With r2SCAN, we obtain for the lanthanum vanadium silicide LaVSi (P4/nmm, No. 129) an interband ε_2 at 0.5 eV of 38, an interband ε_2 at 0.75 eV of 36, an interband ε_2 at 1 eV of 29, an interband ε_2 at 1.25 eV of 20, an interband ε_2 at 1.5 eV of 19 and an interband ε_2 at 2 eV of 19.
Calculations on the Zr-Ru-Al compound ZrRuAl2 (P4/mmm, No. 123) with r2SCAN yield an interband ε_2 at 0.5 eV of 30, an interband ε_2 at 0.75 eV of 19, an interband ε_2 at 1 eV of 13, an interband ε_2 at 1.25 eV of 16, an interband ε_2 at 1.5 eV of 15 and an interband ε_2 at 2 eV of 9.7.
Calculations on the iron cobalt boride Fe2CoB2 (Immm, No. 71) with r2SCAN yield an interband ε_2 at 3 eV of 14 and an interband ε_2 at 5 eV of 9.5.
Calculations on the vanadium tungsten boride V2WB6 (P6/mmm, No. 191) with r2SCAN yield an interband ε_2 at 3 eV of 14 and an interband ε_2 at 5 eV of 8.2.
Calculations on 1T-vanadium diselenide with r²SCAN+rVV10 yield an interband ε_2 at 0.5 eV of 17, an interband ε_2 at 0.75 eV of 14, an interband ε_2 at 1 eV of 15, an interband ε_2 at 1.25 eV of 23, an interband ε_2 at 1.5 eV of 15 and an interband ε_2 at 2 eV of 15.
Calculations on the Sr-Pt-Cu compound Sr2PtCu (P21/m, No. 11) with r2SCAN yield an interband ε_2 at 3 eV of 7.3 and an interband ε_2 at 5 eV of 3.7.
Calculations on the calcium rhodium tin silicide Ca2Rh5SnSi2 (P4/mbm, No. 127) with r2SCAN yield an interband ε_2 at 0.5 eV of 30, an interband ε_2 at 0.75 eV of 34, an interband ε_2 at 1 eV of 38, an interband ε_2 at 1.25 eV of 25, an interband ε_2 at 1.5 eV of 26 and an interband ε_2 at 2 eV of 19.
Calculations on the Ir-Pd-Al compound Ir5PdAl6 (Cmmm, No. 65) with r2SCAN yield an interband ε_2 at 0.5 eV of 91, an interband ε_2 at 0.75 eV of 41, an interband ε_2 at 1 eV of 28, an interband ε_2 at 1.25 eV of 23, an interband ε_2 at 1.5 eV of 18 and an interband ε_2 at 2 eV of 12.
Calculations on the calcium indium tin nitride Ca2InSnN (P4/mmm, No. 123) with r2SCAN yield an interband ε_2 at 3 eV of 8.7 and an interband ε_2 at 5 eV of 6.2.
Calculations on the Sr-Pd-Au compound SrPd5Au7 (Imm2, No. 44) with r2SCAN yield an interband ε_2 at 3 eV of 11 and an interband ε_2 at 5 eV of 5.3.
Calculations on the strontium iridium boride SrIr2B2 (Fddd, No. 70) with r2SCAN yield an interband ε_2 at 0.5 eV of 19, an interband ε_2 at 0.75 eV of 32, an interband ε_2 at 1 eV of 18, an interband ε_2 at 1.25 eV of 19, an interband ε_2 at 1.5 eV of 16 and an interband ε_2 at 2 eV of 13.
Calculations on Nb14WIn (P4/mmm) with r2SCAN yield an interband ε_2 at 3 eV of 18 and an interband ε_2 at 5 eV of 17.